Simulation summary

crystal & symmetry & case & theory & remark & result \\
\hline
wolframite-type NiMoO4 & - & +1.6% uniaxial strain along [010] & SevenNet-0 (machine-learned potential) & - & volume 11.2 Å³ per atom \\
AgCdHgBSe4 & I-4 & +3% uniaxial strain along [100], other dimensions held & DFT (PBEsol) & - & energy relative to the unstrained cell 4.967 meV/atom; uniaxial stress, positive in tension 2.301 GPa \\
C34H20F4O2 & P-1 & - & r2SCAN+D3(BJ) & doubtful: the result may have an error that comes from the set-up or the analysis & mean electron mass 3.07 electron masses \\
HfPt2S3Se3 & Cm & on the lattice of TiPt2S3Se3 & DFT-LDA & - & theoretical band gap 0.00 eV \\
MoTi3S4Se4 & P3m1 & on the lattice of MoSn3S4Se4 & r2SCAN+rVV10 & - & density of states within about 0.4 eV of the Fermi level 0.447 states/eV per atom \\
SrCa2Sc4O9 & R32 & - & r2SCAN meta-GGA & doubtful & mean electron mass 1.32 electron masses \\
AgCdCO3H & P-6m2 & - & DFT (PBEsol) & without LO-TO splitting & top optical phonon 1717 cm⁻¹ \\
In2O2Te & I4/mmm & - & HSE12 & - & density of states within about 0.2 eV of the Fermi level 0.137 states/eV per atom \\
TaV2Si6 & C222 & -1.5% biaxial strain in the (001) plane & r2SCAN meta-GGA & - & density of states within about 0.2 eV of the Fermi level 0.468 states/eV per atom; energy relative to the unstrained cell 8.459 meV/atom; mean in-plane stress, positive in tension -6.875 GPa \\
Ba2VO4 & I4/mmm & - & HSE06 hybrid DFT & - & volume 15.0 Å³ per atom \\
Ni5Cu4Ge2Sb & P3m1 & - & OFR2 & doubtful: it includes the strain energy of another functional's geometry & energy of formation -0.04 eV per atom \\
C18H14O2S2 & P-1 & at 2 GPa & rVV10 & - & hole mass (harmonic mean over directions) 1.323 m_e \\